{"formula": "P63mc GaN(10-10) on Immm K2PtS2(011)", "xc": "r2SCAN+rVV10", "work of separation [J/m²]": 0.671, "shortest distance across [Å]": 2.54, "interface dipole [eV]": 2.38}
{"formula": "HfN (100)/Mo (100) stack, coincidence cell 2", "xc": "r2SCAN+rVV10", "work of separation [J/m²]": 3.05, "shortest distance across [Å]": 2.51, "contact potential [eV]": -1.58}
{"formula": "Sm (0001)/YF3 (010) stack", "xc": "r2SCAN+rVV10", "shortest distance across [Å]": 2.32, "interface dipole [eV]": 0.491}
{"formula": "P4/mmm FePd(001) on Cmcm ZrGe2(010)", "xc": "r2SCAN+rVV10", "work of separation [J/m²]": 4.50, "shortest distance across [Å]": 2.51, "contact potential [eV]": 0.157}
{"formula": "P63/m Si3N4(10-10) on P4/nmm SrHBr(001)", "xc": "r2SCAN+rVV10 with HSE06 band edges", "valence offset (film less substrate) [eV]": -0.697, "conduction offset (film less substrate) [eV]": 0.317}
{"formula": "Fm-3m Au(100) on Pnma SrCaSi(001), fit 4", "xc": "r2SCAN+rVV10", "shortest distance across [Å]": 2.43, "interface dipole [eV]": 2.88}
{"formula": "vertical ZrSe2/WTeSe heterostructure of monolayers", "xc": "r2SCAN+rVV10 with HSE06 band edges", "electron barrier from the lower sheet into the upper [eV]": -0.948}
{"formula": "Pnnm Bi2O2S(021) on P-3m1 La2O3(0001), fit 2", "xc": "r2SCAN+rVV10 with HSE06 band edges", "valence offset (film less substrate) [eV]": 1.38, "conduction offset (film less substrate) [eV]": -2.56}
{"formula": "SrBi2Ta2O9 (100)/Cu2ZnSnS4 (100) stack, coincidence cell 2", "xc": "r2SCAN+rVV10", "shortest distance across [Å]": 1.99}
{"formula": "Pm-3m YZn(110) on F-43m HoNiSb(110)", "xc": "r2SCAN+rVV10 with HSE06 band edges", "remark": "this method failed a lab check: a barrier's change between two metals on one substrate; 4f levels left out", "electron barrier [eV]": 0.134, "hole barrier [eV]": 0.280}
{"formula": "R-3m PtCoO2(01-12) on Fdd2 Ba3P4(110)", "xc": "r2SCAN+rVV10", "remark": "this method failed a lab check: work of separation", "work of separation [J/m²]": 1.62}
{"formula": "Fm-3m LaH2(111) on Fm-3m PbTe(111)", "xc": "r2SCAN+rVV10", "remark": "this method failed a lab check: work of separation", "work of separation [J/m²]": 1.33}
{"formula": "Cr (110) coating on Li2O (110)", "xc": "r2SCAN+rVV10", "remark": "this method failed a lab check: a work of adhesion's change between two substrates", "work of separation [J/m²]": 1.73, "work of adhesion (at most twice the metal's surface energy) [J/m²]": 1.73, "contact angle [degrees]": 117}
{"formula": "BiTi/amorphous ZrO2 interface", "xc": "r2SCAN", "remark": "a learned potential made the glass; this method failed a lab check: effective work function on HfO₂", "effective work function [eV]": 3.91}
{"formula": "Pm-3m RuAl(100) on I-42m Cu2CdGeSe4(001)", "xc": "r2SCAN+rVV10", "shortest distance across [Å]": 2.41, "interface dipole [eV]": -0.00115}
{"formula": "PbO (100)/Si2N2O (100) stack", "xc": "r2SCAN+rVV10", "shortest distance across [Å]": 2.41}
{"formula": "interface of Ag0.5K0.5NbO3 with SrSn0.25Hf0.75O3 on PrScO3(001)", "xc": "a dielectric-dependent hybrid+SOC", "hole barrier from the first layer into the second [eV]": 0.919, "calculated first layer's gap [eV]": 2.70, "calculated second layer's gap [eV]": 6.78}
{"formula": "cubic ZnS (110) with a Ba3SiO5 (112) overlayer", "xc": "r2SCAN+rVV10 with HSE06 band edges", "valence offset (film less substrate) [eV]": 1.68, "conduction offset (film less substrate) [eV]": 3.21}
{"formula": "Ba2ZnN2 (101) with a GaAs (111)B overlayer, coincidence cell 4", "xc": "r2SCAN+rVV10 with HSE06 band edges", "valence offset (film less substrate) [eV]": 0.846, "conduction offset (film less substrate) [eV]": 0.968}
{"formula": "BaAgP (0001) with an InSe (0001) [P-6m2] overlayer", "xc": "r2SCAN+rVV10 with HSE06 band edges", "valence offset (film less substrate) [eV]": -1.62, "conduction offset (film less substrate) [eV]": -1.25}
{"formula": "Fm-3m Pt(111) on Immm LiC(101)", "xc": "r2SCAN+rVV10", "shortest distance across [Å]": 1.92, "interface dipole [eV]": 2.80}
{"formula": "Fm-3m Au(111) on Immm CsS(011)", "xc": "r2SCAN+rVV10", "shortest distance across [Å]": 3.48, "interface dipole [eV]": 2.31}
{"formula": "R3c LiTaO3(11-20) on P42/mnm TiO2(100)", "xc": "r2SCAN+rVV10 with HSE06 band edges", "valence offset (film less substrate) [eV]": -0.983, "conduction offset (film less substrate) [eV]": 0.886}
{"formula": "Sn (110)/VP (10-10) stack", "xc": "r2SCAN+rVV10", "work of separation [J/m²]": 1.37, "shortest distance across [Å]": 2.53, "contact potential [eV]": -0.343}